Computed values

We ran DD-PBE0 on HSE06 geometries on a missing Zr atom in baddeleyite (ZrO2) (charge -1, spin 1/2, about C1 symmetry, nucleus: Zr with 7 O at 1.92 to 2.75 Å, 2.75 Å from the atom with the most spin) (remark: the state is in doubt) and found that its ⁹¹Zr quadrupole coupling constant C_Q is -65.4 MHz and its atomic spin population (Voronoi partitioning) is -0.004 electrons. We ran B3LYP-D4/C-PCM on the aqueous cleavage of the Si-O bond of Si(OH)3-OAl(OH)3⁻ (a cluster model of a silicate of Al) by water (helped by H3PO4) (3 further explicit waters, etchant at 1 mol/L, associative path) (remark: this method missed its lab check; the metal has fewer neighbors than in many solids, so may react far more easily than its film; the metal may hold too few waters; forms with a further bridge, which can be much lower, were left out) and found that its increase in Gibbs energy at 25 °C across the pair of points setting the barrier in ωB97M-V is 89.0 kJ mol⁻¹. We ran HSE06 on Ag substituting for La in A-type La2O3 (remark: this charge state isn't settled) and found that its Ag–O nearest-neighbour bond length for charge +3 is 1.98 angstrom and its off-centre displacement of the Ag atom at charge +3 is 1.06 angstrom. When the reaction Ru(EtCp)2* → Ru(cyclo[C(CHCH3)CHCHCHCH])(EtCp)* + H* on Ru(0001) precovered with 10.1 H per nm² (1.59 nm² cell) is calculated with harmonic transition-state theory on r2SCAN+rVV10//rev-vdW-DF2 (remark: the same calculation in rev-vdW-DF2 missed its lab check on clean surfaces' barriers; the search may have missed a lower arrangement of the layer; any barrier to entering the layer is left out; may be too fast, as any rise to the separated fragments isn't counted), the log10 of the reactive sticking coefficient at 300 °C, neglecting site blocking by the layer is 0.0. When an In atom (bonded to 5 O at 2.07 to 2.28 Å) in a-InGaZnO (In:Ga:Zn = 3:1:2) (defect-free, quenched sample 3) is calculated with r²SCAN (remark: such values missed their lab check, which had only other elements; a learned potential made the glass), the C_Q(¹¹⁵In) is -154 MHz and the η_Q is 0.41. When an O atom (bonded to 2 Ga and 2 Zn at 1.88 to 2.23 Å) in low-density amorphous InGaZnO4 (5.53 g/cm³) (defect-free, quenched sample 2) is calculated with r²SCAN (remark: such values missed their lab check; a learned potential made the glass), the ¹⁷O quadrupole coupling C_Q (eQV_zz/h) is 3.97 MHz and the η_Q is 0.64. We ran LAK on O_i in an W(110)/a-Al2O3/W(110) stack (3.5 Å inside the electrode from interface 1, 8.8×10¹³ per cm²) (remark: one site in one model; not checked against measurements) and found that its E_f at the electrode's E_F (O2 molecule reference) is 0.74 eV. We ran r2SCAN+rVV10 on perovskite-phase SrSnO3 ((111) film at -2% biaxial strain, space group P21/c) (remark: not checked against measurements) and found that its VBM O fraction is 0.94, its O character of the CBM is 0.48, its Sn character of the CBM is 0.47 and its Sr character of the CBM is 0.05. We ran r²SCAN on C on O's site in β-Ga2O3 [C2/m] (in its lowest form at each charge) (remark: not checked against measurements) and found that its defect relaxation volume in charge state +4 at E_F = E_VBM is 9.5 Å3, its relaxation volume (charge state +4, electron reservoir at the CBM) is 38.4 Å3, its biaxial strain coefficient of the formation energy ((001) plane, tensile strain positive) in charge state +4, Fermi energy at the valence-band maximum is -125 meV/% and its slope of defect formation energy vs. tensile strain, uniaxial stress along [100], charge +4, Fermi level at the valence band edge is -43 meV/%. When monoclinic ZrO2 (P21/c) alloyed with Gd and Ta at 6.25% and 6.25% of the metal sites, respectively (stress-free, one quasi-random Zr28Gd2Ta2O64 cell) is calculated with PBEsol (remark: not checked against measurements), the total energy difference with respect to the polar Pca2_1 polymorph is -44.5 meV per formula unit. We ran rev-vdW-DF2 on solid Zr(C7H13N2)2(NMe2)2 (C7H13N2 has SMILES CN=C(C)C=C(C)[N-]C) (molecular crystal, space group P21/c, 4 formula units per primitive cell) (remark: this method missed its lab check on differences between like compounds; this functional's sublimation energies depend on the pseudopotentials) and found that its vibrationless sublimation energy Δ_subE at 0 K is 136.8 kJ mol⁻¹, its molar enthalpy of sublimation at T = 298 K, taken as the electronic sublimation energy minus 2RT is 131.9 kJ mol⁻¹, its intermolecular cohesive energy (molecules fixed in their crystal conformation) is 141.9 kJ mol⁻¹ and its energy of the gas-phase optimised molecule relative to the isolated molecule in its crystal conformation is -5.1 kJ mol⁻¹. When the etch step Cl2(g) → Cl (held as an anion, near the surface but with no covalent bond to it) + Cl (on the site's own Si and its neighbour Si), with the surface's Si-Si (the named bond) parted (the first reaction of Cl2 near the Si-Si dimer bond of (*Ge)2(*SiCl)SiCl; Ge in place of two of the site's Si neighbours) on Si(100)(2×1)-Cl, one Cl atop each dimer atom (1.18 nm² cell) is calculated with transition-state theory on HSE06-D3(BJ)//r2SCAN+rVV10 (remark: r2SCAN+rVV10 missed its lab check on barriers; another bond may react more easily), the log10(rate/s⁻¹) per free site, from the gas at 1 Torr and 25 °C is -8.3, the log10(rate/s⁻¹) per free site, from the gas at 1 Torr and 250 °C is -3.7, the log10(rate/s⁻¹) per free site, from the gas at 1 Torr and 600 °C is -1.1, the log10 k_ads→TS (s⁻¹) at 25 °C, adsorbed state as reactant is -1.8 and the log10 k_ads→TS (s⁻¹) at 250 °C, adsorbed state as reactant is 3.9. We ran r2SCAN-D4//ωB97X-D3(BJ) on the gas-phase dissociative ionization e⁻ + Sn(OH)(Me-amd) → Sn(OH)⁺ + Me-amd + 2 e⁻ (Me-amd: N,N'-dimethylacetamidinato) (remark: not checked against measurements) and found that its thermodynamic threshold energy at 0 K is 10.15 eV. We ran HSE06 on r2SCAN geometries on an O atom (bonded to 2 Ga and 1 Zn; 2.78 Å from the defect) at an O vacancy holding one H (charge -1; as H on metal; the missing O was bonded to 2 Ga and 2 Zn; nearest metals Ga at 1.4 Å, Ga at 1.7 Å, Ga at 2.1 Å, Ga at 3.0 Å and Ga at 3.6 Å) in a-GaZnO (Ga:Zn = 5:1) (remark: such values missed their lab check; a learned potential made the glass; metals trap two of the electrons, and in HSE06 such forms are almost never as stable as charge +1) and found that its ¹⁷O quadrupole coupling C_Q (eQV_zz/h) is 4.16 MHz. We ran PBEsol on the band of the C-C stretch of CH bonded to two C and Ru (the higher in wavenumber of 2 such; 2 modes per cell) at the reacting site after the step O-H* + RuCp2 → O-Ru(C5H5)* + CpH on alpha-cristobalite SiO2 (101) surface carrying 4.9 × 10¹⁴ single silanols/cm² (1.6 nm² cell) (remark: such values missed their lab check in r2SCAN+rVV10; the product may have lower forms) and found that its harmonic freq. (intensity-weighted avg.) is 1352 1/cm. When the elementary step MoOCl4* → MoOCl3* + Cl* on the Si termination of tetragonal MoSi2(112) at 12.1 nm⁻² O precoverage (1.24 nm² cell) is calculated with RPBE//rev-vdW-DF2 (remark: the surface itself rearranges; an adsorbed state may be short-lived; it may split as it lands; the layer has a lower arrangement that the search missed; may include a further rebuilding of the surface; the top lies below the separated reactants or products), the energy barrier for the surface reaction from the adsorbed initial state is 0.13 eV.